Calculated properties

TaSiC2 (P-4m2, No. 115), neutral C vacancy defect (next to 2 Si and 2 Ta), calculated in a cell of 32 atoms by r2SCAN-L => mean density of states in a window of roughly ±0.4 eV centred on EF 0.326 states/eV per atom
Nb4B2SnS (P-6m2) by PET-MAD-S 1.6 (machine-learned potential) (remark: without LO-TO splitting) => top zone-centre optical mode 627 cm-1
AgPdAuSn4 (P2/m, No. 10) by r²SCAN => density ρ 9.152 g cm⁻³, mean nearest-neighbour (NN) spacing 2.771 Å, a-axis length 7.705 Å, length of lattice vector b 4.421 Å, unit cell dimension c 9.772 Å, lattice parameter β (conventional cell) 105.0 deg
Sc5Ag4Zn(101) surface (P4/mmm, No. 123), 9.9 Å thick by GGA-PBEsol => mean density of states in a window of roughly ±0.2 eV centred on EF 1.201 states/eV per atom
La2WO6 (P2_1/c, No. 14), N-for-O substitution (site 2 of 3), 1 in every 24 substituted by HISS => calculated largest eigenvalue gap in the neighborhood of the Fermi level 3.714 eV, calculated E_gap (HOMO-LUMO) 3.714 eV, net μ_spin per cell 1 μ_B, maximum spin magnetic moment on a single atom 0.728 μ_B
LaYO3 (P6/mmm, No. 191) by HSE => calculated band-gap energy 3.17 eV
InSiTe3 (P-31m, No. 162) by r2SCAN+rVV10 => a-axis length 7.077 Å, unit cell dimension c 7.213 Å
Ru2RhAl3 (P4/mmm, No. 123), neutral Ru vacancy defect, calculated in a cell of 24 atoms by MS-B86bl => mean density of states in a window of roughly ±0.4 eV centred on EF 0.487 states/eV per atom
ZrNbGa (P4/nmm, No. 129), neutral Nb-on-Zr antisite defect, calculated in a cell of 24 atoms by r²SCAN => mean density of states in a window of roughly ±0.4 eV centred on EF 0.732 states/eV per atom
stannite Cu2HgSnTe4, Cd-for-Sn substitution, 1 in every 4 substituted by HSE => calculated largest eigenvalue gap in the neighborhood of the Fermi level 0.238 eV, calculated E_gap (HOMO-LUMO) 0.000 eV
Sr2FeNiO6 (Fm-3m, No. 225) by r²SCAN (remark: doubtful) => spin polarization around the Fermi energy -15.40 %
Li2MnF5 (P-1, No. 2), O-for-F substitution (next to 2 Li and 2 Mn), 1 in every 20 substituted by r2SCAN+rVV10 => calculated largest eigenvalue gap in the neighborhood of the Fermi level 1.472 eV, calculated E_gap (HOMO-LUMO) 1.472 eV
TiTaMo2(001) surface (Cmcm, No. 63), 9.0 Å thick by LDA (remark: doubtful: it includes the strain energy of another functional's geometry) => surface energy per unit area 2.67 J m-2
Y6Rh5Ga(001) surface (Immm, No. 71), 14.5 Å thick by vdW-DF-C09 (remark: doubtful: it includes the strain energy of another functional's geometry) => surface energy per unit area 1.62 J m-2
YPd2Sn2 (P4/nmm, No. 129) by rev-vdW-DF2 (remark: doubtful: it includes the strain energy of another functional's geometry) => E_form -0.70 eV atom⁻¹
CuBC4N4 (P-43m, No. 215), Br-for-N substitution, 1 in every 16 substituted by HSE => ⟨dNN⟩ at the dopant site 1.838 Å, change in cell volume per atom 2.076 %
Be2Cd2Zn3S7 (Cm, No. 8), neutral Be vacancy defect (site 1 of 2), relative to the pure elements, supercell of 42 atoms by GGA-PBEsol (remark: doubtful) => energy of formation 4.32 eV
α-Co2Si(110) surface, 7.3 Å thick by HSE => workfunction 4.50 eV
Ba2V2O7 (C2/m), K substituting for Ba, 1 in 6 by OFR2 => net μ_spin per cell 1 μ_B, maximum spin magnetic moment on a single atom 0.087 μ_B
Ni5Si (Pmmn, No. 59), neutral B interstitial, supercell size: 24 atoms, chemical potential limit: Ni-rich by HSE (remark: doubtful: it includes the strain energy of another functional's geometry) => energy of formation 1.15 eV
Fe3As (P63/mmc), (10-10) surface, 4.3 Å film by LDA (remark: doubtful: it includes the strain energy of another functional's geometry) => surface energy per unit area 1.86 J m-2
Ni2Cu4Al (R3m), (11-20) surface, 6.4 Å film by r²SCAN => surface energy per unit area 1.76 J m-2
ZrRh3Zn2 (P-3m1, No. 164), neutral Rh-on-Zn antisite defect (site 3 of 3), calculated in a cell of 36 atoms by GGA-PBEsol => mean density of states in a window of roughly ±0.4 eV centred on EF 0.479 states/eV per atom
Rh2In2Sn(101) surface (P4/mbm, No. 127), 11.4 Å thick by LDA => mean density of states in a window of roughly ±0.2 eV centred on EF 0.524 states/eV per atom
imiterite Ag2HgS2(100) surface, 11.6 Å thick by r2SCAN+D3(BJ)-ATM => E_vac − E_VBM 5.76 eV
CsKO8Cl2 (R-3m, No. 166) by SevenNet-l3i5 (machine-learned potential) => C44 6.23 GPa, Hill-averaged Poisson ratio 0.350, longitudinal acoustic velocity (polycrystalline average) 2.572 km s⁻¹, transverse elastic wave velocity in the polycrystal 1.237 km s⁻¹, Debye temperature from elastic wave velocities 156.1 K
BaSrCdPBi (Cmc21) by GGA-PBEsol => bulk elastic modulus 37 GPa
AsS2 (P21), Fe substituting for S (site 4 of 8), 1 in 16 by PBEsol+DMFT => long-time d-shell moment in the paramagnet (maximum over sites) 2.210 μ_B, maximum short-time (τ = 0) d-shell moment 2.476 μ_B
Sc6Rh5Ge (Immm, No. 71) by HSE => mean density of states in a window of roughly ±0.4 eV centred on EF 0.342 states/eV per atom
IrCo (P-3m1), (10-10) surface, 9.2 Å film by HISS => calculated band-gap energy 0.00 eV
TaTi4C5(001) surface (I4/m, No. 87), 4.3 Å thick by r2SCAN+SOC => workfunction 3.57 eV
zincblende SiGe, Nb-for-Si substitution, 1 in every 27 substituted by r2SCAN+rVV10 (remark: doubtful) => substitution energy 2.84 eV